r2SCAN+rVV10 predicts that the reaction Si-O + H2O → Si-OH + H-O of one molecule with one Si-O bond in ZrSiO4 with an amorphous structure (at one 1.67 Å bond picked as typical, with the attacked Si bonded to 4 O, and the leaving O to 1 Si and 2 Zr at angles of 126° and 129° to the bond) (remark: barely checked against measurements; a learned potential made the glass; other bonds change too; probably about 0.2 eV too low, to judge by coupled cluster on molecules; the search is unsure in glasses with a metal; the attacked bond doesn't fully break) has a transition-state energy (relative to the free gas and the empty glass) of 1.14 eV.

HSE06 hybrid DFT predicts that an O vacancy with added NH near the interface of amorphous HfO2 on amorphous In2O3 (6.5 Å into the amorphous In2O3 from interface 1) (remark: one site in one model; a lower structure may be missing; not checked against measurements) has a binding energy (positive if bound) relative to a free NH radical (Fermi level at the CBM of amorphous In2O3) of 3.76 eV.

r2SCAN meta-GGA gives an O atom (bonded to 2 Ga and 1 Zn; 1.89 Å from the defect) at interstitial H (charge +1; as a hydroxyl; nearest metals Zn at 2.4 Å, Zn at 2.5 Å, Zn at 2.5 Å, In at 2.7 Å and Ga at 2.9 Å) in amorphous InGaZnO4 (remark: not checked against measurements; a learned potential made the glass; without the cell's charged background, about 0.2 eV higher per unit of positive charge; with the core hole its sign may differ) an initial-state O 1s binding-energy shift (relative to its element's mean in the defect-free film) of 0.46 eV and an initial-state O 1s binding-energy shift (relative to the same atom without the defect) of 0.38 eV.

CCSD(T)//ωB97X-D3(BJ) predicts that the abstraction SiH2Cl2(g) + H(g) → SiHCl2(g) + H2(g) (remark: the same calculation in ωB97M-V missed its lab check on activation energies) has an activation enthalpy at 298 K (from separated reactants, doublet path) of 16.1 kJ/mol.

r2SCAN+rVV10 with HSE06 band edges gives a C substitutional on S (C_S) in molybdenite (MoS2) [P63/mmc] (in the growth that favours it most, with chemical potentials relative to the elements of 0 eV for C and -1.3 eV for S) (remark: not checked against measurements) a formation energy with Fermi level at valence band top (charge 0) of 2.59 eV, a formation energy with Fermi level at valence band top (charge -1) of 3.30 eV and a formation energy with Fermi level in mid gap of 2.56 eV.

r2SCAN+rVV10 gives the reaction WF6 → WF5* + F* (opening one of the surface's Si-N bonds) on amorphous Si3N4 with 4.3 NH2 and 4.3 NH per nm² (1.16 nm² cell) (remark: an unconfirmed saddle; one patch of a glass that a learned potential made; the slab has a lower form) a Bader charge of the reacting Si atom at the transition state of 3.20 e, a Bader charge of the reacting N atom at the transition state of -1.73 e, a Bader charge of the reacting W atom at the transition state of 3.34 e and a Bader charge of the reacting F atom at the transition state of -0.83 e.

r2SCAN meta-GGA gives the V_Ti–B complex in TiSi [Pnma] (B next to 3 Si and 6 Ti, host Si displaced off the lattice sites, including the vacancy's formation, B taken from α-rhombohedral B, removed Ti referred to the pure element) (remark: not checked against measurements) a solution energy (without zero-point energy) of 3.72 eV.

HSE06 hybrid DFT predicts that interstitial Ru (Ru_i) in diamond-cubic Ge [Fd-3m] has a distance from the Ru atom to its nearest neighbour, Ge (charge +1) of 2.32 Å, a distance from the Ru atom to its nearest neighbour, Ge (charge 0) of 2.36 Å and a distance from the Ru atom to its nearest neighbour, Ge (charge -1) of 2.42 Å.

ωB97X-D3(BJ) gives gaseous NtBu (name: tert-butylnitrene) a zero-point energy of 3.357 eV.

r2SCAN+rVV10 predicts that an unsupported 4-cation-layer HfO2 (110) slab cleaved from the tetragonal P42/nmc phase (indexed on a 3.6 × 3.6 × 5.2 Å cell, bare, held to its symmetry) (remark: not checked against measurements; keeps its phase only while its symmetry is held; the k-mesh can miss a band edge) has an electron affinity (from the bulk band edge, mean of both faces) of 3.18 eV.

transition-state theory on r2SCAN+rVV10 predicts that MoO2Br2 adsorbed on a full inhibitor layer of acetic acid (bound by AcOH → C2H3O* + O* + ½ H2; 3.9 per nm²) on Mo (110), bare (1.54 nm² cell, gas at 10 Pa) (remark: not checked against measurements; with estimated vibrations) has a log10 of the equilibrium fractional coverage by the intact molecule, ignoring reactions (400 °C) of 0.0.

B2GP-PLYP-D3(BJ)//ωB97X-D3(BJ) gives dissociative electron attachment to gas-phase VO(NH2)2 producing VO(NH2)⁻ and NH2 (remark: not checked against measurements) a thermochemical threshold energy at 0 K of 3.09 eV.

harmonic transition-state theory on optB88-vdW//rev-vdW-DF2 gives the reaction cyclo[C(CCH2)CCHCHCH]* → cyclo[C(C)CCHCHCH]* + CH2* on Ni/Si-terminated NiSi(111) (remark: the same calculation in rev-vdW-DF2 missed its lab check on barriers; the barrier may be too low, as DFT didn't follow the whole path) a log10 of the forward rate constant in s⁻¹ (200 °C) of -1.7, a log10 of the forward rate constant in s⁻¹ (300 °C) of 1.0 and a log10 of the forward rate constant in s⁻¹ (400 °C) of 3.0.

HSE06 hybrid DFT gives the N_O defect in a-In-Zn-O (In/Zn = 1/2) (at an O site originally bonded to Zn at 1.92 Å, Zn at 1.99 Å, Zn at 2.06 Å, In at 2.28 Å) (remark: a learned potential made the glass; not checked against measurements, and a related check on crystals missed; one site in one model) a transition level above valence band (+1/-1) of 1.86 eV.

HSE06-D3//r2SCAN+rVV10 gives AlMe3 adsorbed on fluorinated rutile TiO2(110), with 5.2 terminal F and 5.2 bridging F per nm² (coverage 0.87 per nm², intact) (remark: not checked against measurements; the gap nearly closes, so it's sensitive to the cell and method; depends on the slab's thickness; counts from the monomer, though the vapour can be largely dimers; the surface is metastable, as it has a lower form; at best metastable, as a reacted form is lower in r2SCAN+rVV10) an adsorption energy (negative if bound) of -0.46 eV.

ωB97M-V//r2SCAN+rVV10 with a CCSD(T) cluster correction predicts that the reaction H* + H* → H2(g) (recombinative desorption; both atoms leave one Si atom) with both atoms from the first of two neighbouring top atoms that aren't dimerised (SiH-H and SiH-H) on H-covered Ge(001)-2×1, with its top layer of Si (2.56 nm² cell) (remark: not checked against measurements) has a reaction energy (to the separated products) of 1.94 eV, a reaction energy (to the adsorbed products, before desorption) of 1.86 eV and a desorption energy of the gaseous product of 0.08 eV.

HSE06 ΔSCF on r2SCAN+rVV10 geometries predicts that an O atom (in OH; bonded to H, and to Si of the surface; one of 2 alike) of reacted H2O2 (split into 2 × OH (on Si)) on bare Si(100), with buckled dimers (p(2×2)) (coverage 0.85 per nm²) (remark: not checked against measurements; other products may be lower) has a core-level O 1s binding-energy shift (relative to O bonded to H and O in gaseous H2O2) of -3.91 eV.

r2SCAN-D4//ωB97X-D3(BJ) gives the gas-phase dissociative ionization e⁻ + Zn(OH)(acac) → Zn(acac)⁺ + OH + 2 e⁻ (acac: acetylacetonato) (remark: not checked against measurements) a thermochemical threshold energy at 0 K of 10.99 eV.

optB88-vdW//rev-vdW-DF2 gives the reaction SiF2N(CH3)2* → SiFN(CH3)2* + F* on Si-terminated NbSi2(10-12) (remark: the same calculation in rev-vdW-DF2 missed its lab check) an activation barrier from the adsorbed reactant of 1.14 eV.

RPBE on rescaled rev-vdW-DF2 geometries gives substitutional As at a site 2.5 Å below the Cu(110) surface (remark: the same calculation in rev-vdW-DF2 missed its lab check on pure metals) a substitution energy (As taken from gaseous AsH3 minus 3/2 H2, Cu returned to solid Cu) of -0.02 eV and a segregation energy (from the like site 3.7 Å deep, negative if this site is favored) of 0.05 eV.

r2SCAN-D4//ωB97X-D3(BJ) gives gaseous SnO2 (name: tin dioxide) (remark: not checked against measurements) a vertical ionization energy of 10.66 eV, an adiabatic ionization energy of 10.65 eV, a vertical electron affinity of 1.31 eV, an adiabatic electron affinity of 2.40 eV and an anion vertical detachment energy of 3.08 eV.

LAK on r2SCAN geometries predicts that a Ga atom (bonded to 6 O; 3.98 Å from the defect) at interstitial H (charge -1; as H on metal; nearest metals Ga at 1.6 Å, Ga at 2.8 Å, Ga at 2.9 Å, Ga at 3.0 Å and Ga at 3.2 Å) in glassy Ga2O3 (remark: such values missed their lab check; a learned potential made the glass; usually not the lowest form at this charge) has a quadrupole coupling C_Q of ⁷¹Ga of -23.1 MHz.

scalar-relativistic PBE0 gives a pair of neutral Li and Br atoms in vacuum (lowest electronic state found, head-on collision, by centre-of-mass energy) (remark: not checked against measurements) a distance of closest approach (at 1000 eV) of 0.2848 Å and a distance of closest approach (at 3000 eV) of 0.1678 Å.

rev-vdW-DF2 gives cyclo[C(CH3)N(CH3)SiHN(CH3)]* + * → cyclo[C(CH3)N(CH3)SiN(CH3)]* + H* over Ir(111) (remark: not checked against measurements) a reaction energy (each species adsorbed separately) of 0.22 eV.